[DFT-HSE06] Mg3Ru (1 0 0) surface (I4/mmm, no. 139), 10.2 Å film (remark: doubtful: the cell's symmetry or starting geometry may have kept it from a lower structure): work function = 3.76 eV
[DFT-r2SCAN] Cr6N2AsP (I-42m, no. 121) (remark: doubtful): bulk modulus = 176 GPa
[PET-OMAD-S (machine-learned potential)] K2LiRhH6 (Fm-3m, no. 225): volume = 11.8 Å³ per atom
[SevenNet-0 (machine-learned potential)] TiSn2PtS8 (P2/m, no. 10), neutral sulfur monovacancy (V_S) (next to 2 Sn and 1 Ti), 24-atom cell, from the pure elements (remark: doubtful: it includes the strain energy of another functional's geometry): formation energy = 1.08 eV
[DFT-r2SCAN] LaLu3Cr4C2Si4 (Amm2, no. 38): density = 7.441 g/cm³, mean distance to the nearest neighbour = 2.244 Å, lattice constant a = 5.568 Å, lattice constant b = 5.572 Å, lattice constant c = 14.50 Å, mean distance from La to its nearest neighbour = 2.574 Å
[SCAN+rVV10] TiRhAs (1 1 0) surface (F-43m, no. 216), 4.1 Å film: electron affinity = 3.86 eV
[DFT-r2SCAN] BaPtSi3 (1 0 0) surface (I4mm, no. 107), 4.4 Å film: mean distance to the nearest neighbour = 2.615 Å, distance between the film's outermost nuclei = 3.169 Å, shortest distance between two atoms = 2.390 Å
[PET-OMAD-S (machine-learned potential)] Au2InSn (Pmmn), (100) surface, 4.2 Å film: surface energy = 0.71 J/m²
[DFT-HSE06] Au2Pd3Sn2 (C2/m) (remark: doubtful: it includes the strain energy of another functional's geometry): formation energy = -0.44 eV per atom
[PBEsol+DMFT] half-Heusler ZrNiBi: largest lasting moment of a d shell in the paramagnet = 0.032 μB, largest instantaneous moment of a d shell = 0.967 μB, mass enhancement of the quasiparticles = 1.064
[BEEF-vdW] AgInSe2, thin film exposing the (11-20) face, about 9 Å thick (on the ordered crystal's own axes), with Te for the outermost Se: electron affinity = 4.78 eV
[AM05] B4N3P (Amm2), Si substituting for P, 1 in 8 (remark: doubtful: it includes the strain energy of another functional's geometry): substitution energy = 2.50 eV
[vdW-DF3-opt1] BaBePH (P3m1, no. 156) (remark: doubtful: it includes the strain energy of another functional's geometry): formation energy = -0.78 eV per atom
[MACE-MPA-0 (machine-learned potential)] TiMoN (I41md, no. 109) (remark: without LO-TO splitting): highest zone-center phonon frequency = 527 cm⁻¹
[DFT-r2SCAN] CuNb2O6, thin film exposing the (100) face, about 11 Å thick (on the ordered crystal's own axes), with Se for the outermost O: density of states within about 0.2 eV of the Fermi level = 0.148 states/eV per atom, spin polarisation near the Fermi level = -31.74 %, largest spin moment on one atom = 0.628 μB
[DFT-HSE06] La2CuGa4Al3 (C222, no. 21), indium at the aluminum position (In_Al) (5-fold site), 1 in 9: density of states within about 0.4 eV of the Fermi level = 0.240 states/eV per atom
[DFT-HSE06] BaAu11Zn (P-1, no. 2), neutral gold monovacancy (V_Au) (next to 10 Au), 26-atom cell: density of states within about 0.4 eV of the Fermi level = 0.237 states/eV per atom
[MACE-MPA-0 (machine-learned potential)] Hf2Co3Ge (10-10) surface (P63/mmc, no. 194), 12.9 Å film: surface energy = 2.30 J/m²
[SCAN] Si4GeSn3 (R3), neutral Sn-on-Ge antisite, 32-atom cell: density of states within about 0.4 eV of the Fermi level = 0.241 states/eV per atom
[DFT-r2SCAN] BaCaWO3F4 (Cc, no. 9) (remark: doubtful: it includes the strain energy of another functional's geometry): formation energy = -3.40 eV per atom
[DFT-HSE06] Cd3HgS4 (P-4m2), Sb substituting for S (next to 4 Cd), 1 in 16: calculated gap between filled and empty levels = 0.000 eV
[DFT-HSE06] Sr3PtGa3Ge2 (10-10) surface (P-62m, no. 189), 12.4 Å film: calculated band gap = 0.00 eV
[MACE-MPA-0 (machine-learned potential)] BaVS3 (Cmc21), (110) surface, 5.7 Å film (remark: doubtful): surface energy = 0.29 J/m²
[PBEsol+DMFT] TaMo2C2 (P4/mbm, no. 127): largest lasting moment of a d shell in the paramagnet = 0.106 μB, largest instantaneous moment of a d shell = 1.730 μB, mass enhancement of the quasiparticles = 1.066